Calculated properties

Q: What does r2SCAN+rVV10 give for Ag3Bi3MnSe8 (R-3m) (at 300 K) (remark: metallic, and in good metals electrons carry most of the heat; the lattice part leaves out scattering by electrons, so may be too high)?
A: The intragrain lattice thermal conductivity along a for a grain size of 100 nm is 0.89 W/m·K, the lattice thermal conductivity along the b axis within a single 100 nm grain is 0.89 W/m·K and the lattice thermal conductivity along the c axis within a single 100 nm grain is 0.64 W/m·K.

Task: estimate the r²SCAN result for ordered Mg0.5Zn0.5S (I-42d) (T = 300 K).
Answer: intragrain lattice thermal conductivity along a for a grain size of 100 nm 6.0 W/m·K, lattice thermal conductivity along the b axis within a single 100 nm grain 6.0 W/m·K and lattice thermal conductivity along the c axis within a single 100 nm grain 6.2 W/m·K

Q: What does r2SCAN+U give for CrLiO8W2 (C2/c) (T = 600 K)?
A: The intragrain lattice thermal conductivity along a for a grain size of 100 nm is 2.2 W/m·K, the lattice thermal conductivity along the b axis within a single 100 nm grain is 1.8 W/m·K and the lattice thermal conductivity along the c axis within a single 100 nm grain is 3.3 W/m·K.

Task: estimate the r²SCAN result for O12TeTl6 (R-3) (T = 300 K).
Answer: intragrain lattice thermal conductivity along a for a grain size of 100 nm 2.0 W/m·K, lattice thermal conductivity along the b axis within a single 100 nm grain 2.0 W/m·K and lattice thermal conductivity along the c axis within a single 100 nm grain 1.9 W/m·K

Q: What does r²SCAN give for Ca2S3Sr (Immm) (T = 300 K)?
A: The intragrain lattice thermal conductivity along a for a grain size of 100 nm is 6.5 W/m·K, the lattice thermal conductivity along the b axis within a single 100 nm grain is 6.1 W/m·K and the lattice thermal conductivity along the c axis within a single 100 nm grain is 4.4 W/m·K.

Task: estimate the r²SCAN result for CuGdO3 (Pnma) (T = 300 K).
Answer: intragrain lattice thermal conductivity along a for a grain size of 100 nm 3.7 W/m·K, lattice thermal conductivity along the b axis within a single 100 nm grain 8.9 W/m·K and lattice thermal conductivity along the c axis within a single 100 nm grain 4.9 W/m·K

Q: What does r²SCAN give for BLa3O9W (P6_3) (T = 600 K)?
A: The intragrain lattice thermal conductivity along a for a grain size of 100 nm is 0.94 W/m·K, the lattice thermal conductivity along the b axis within a single 100 nm grain is 0.94 W/m·K and the lattice thermal conductivity along the c axis within a single 100 nm grain is 1.1 W/m·K.

Q: What does r²SCAN give for holmium aluminate perovskite (T = 300 K)?
A: The intragrain lattice thermal conductivity along a for a grain size of 100 nm is 5.7 W/m·K, the lattice thermal conductivity along the b axis within a single 100 nm grain is 7.0 W/m·K and the lattice thermal conductivity along the c axis within a single 100 nm grain is 6.3 W/m·K.

Q: What does r²SCAN give for SrGe(BO3)2 (R-3) (at 600 K)?
A: The intragrain lattice thermal conductivity along a for a grain size of 100 nm is 4.4 W/m·K, the lattice thermal conductivity along the b axis within a single 100 nm grain is 4.4 W/m·K and the lattice thermal conductivity along the c axis within a single 100 nm grain is 2.3 W/m·K.

Task: estimate the r²SCAN result for La13Gd3O24 (C2) (at 300 K).
Answer: intragrain lattice thermal conductivity along a for a grain size of 100 nm 3.3 W/m·K, lattice thermal conductivity along the b axis within a single 100 nm grain 3.5 W/m·K and lattice thermal conductivity along the c axis within a single 100 nm grain 3.5 W/m·K

Task: estimate the r2SCAN+rVV10 result for ZnIn2Te3S (P1) (at 600 K).
Answer: intragrain lattice thermal conductivity along a for a grain size of 100 nm 1.3 W/m·K, lattice thermal conductivity along the b axis within a single 100 nm grain 1.3 W/m·K and lattice thermal conductivity along the c axis within a single 100 nm grain 1.4 W/m·K

Q: What does r2SCAN+rVV10 give for BaCa2PSb (P4mm) (T = 300 K)?
A: The intragrain lattice thermal conductivity along a for a grain size of 100 nm is 2.3 W/m·K, the lattice thermal conductivity along the b axis within a single 100 nm grain is 2.3 W/m·K and the lattice thermal conductivity along the c axis within a single 100 nm grain is 0.83 W/m·K.